Calculations on MoPt2S5Te [Cm] with DFT-r2SCAN (remark: doubtful: it includes the strain energy of another functional's geometry) yield a formation energy of -0.39 eV/atom.

With r²SCAN+SOC, we obtain for the neutral point defect La_i in La2Pt3Zn4In [P-4m2] (30-atom simulation cell) a density of states within about 0.4 eV of the Fermi level of 0.524 states/eV per atom.

Calculations on the (110) surface of La2YCu3O6 [C2/m] (7.2 Å film) with DFT (LDA) yield an electron affinity of 2.04 eV.

With rMS-RPBEl, we obtain for A15 Mo3Al [Pm-3n] a density of states within about 0.4 eV of the Fermi level of 0.438 states/eV per atom.

With DFT-r2SCAN, we obtain for K2AgAuS2(010) [C2/m] (thickness t = 12.6 Å) a surface energy of 0.21 J/m2.

Calculations on KNaMoO2F4(100) [P4/nmm] (thickness t = 12.0 Å) with BLYP (remark: doubtful: the cells may differ in a second way, such as a distortion that only some of them made, so their differences needn't come from the stated change) yield an ionization potential of 6.57 eV.

With HSE12s, we obtain for Cs5HF4(110) [I4/m] (thickness t = 20.1 Å) a calculated smallest direct gap of 3.649 eV.

With DFT-PBEsol, we obtain for the point defect Ga_Al in antiperovskite La3AlN (1 out of 8) a density of states within about 0.4 eV of the Fermi level of 0.596 states/eV per atom.

Calculations on Na2Sb2Se3S [Pm] with DFT-HSE06 yield an onset of strong absorption (10 per μm) of 2.178 eV, a reflectance at 589 nm of 34.74 %, a refractive index at 589 nm of 3.833, an extinction coefficient at 589 nm of 0.366, a refractive index at 193 nm of 1.217 and an extinction coefficient at 193 nm of 2.171.

With DFT-r2SCAN, we obtain for Pd2Ga2Al(11-20) [P-3m1] (thickness t = 8.4 Å) (remark: doubtful) a density of states within about 0.2 eV of the Fermi level of 0.381 states/eV per atom.

Calculations on Pd2Au8Ag(110) [C2/m] (thickness t = 7.8 Å) with r²SCAN+SOC yield a density of states within about 0.2 eV of the Fermi level of 0.291 states/eV per atom.

With DFT-r2SCAN, we obtain for Ag2Cu3(100) [P4/mmm] (thickness t = 9.7 Å) a surface energy of 1.36 J/m2.

With DFT-r2SCAN, we obtain for Sc2InS(11-20) [R-3m] (thickness t = 7.1 Å) a work function of 3.16 eV.

With DFT-HSE06, we obtain for Cs2Te3 [Immm] a lattice constant a of 4.422 Å, a lattice constant b of 8.932 Å and a lattice constant c of 11.20 Å.

Calculations on Sr2Bi2O2Te3 [C2/m] with DFT-PBEsol yield an electron effective mass of 0.34 m_e.

Calculations on the (110) surface of NbCuAl [I4mm] (4.1 Å film) with DFT-r2SCAN yield a density of states within about 0.2 eV of the Fermi level of 0.762 states/eV per atom.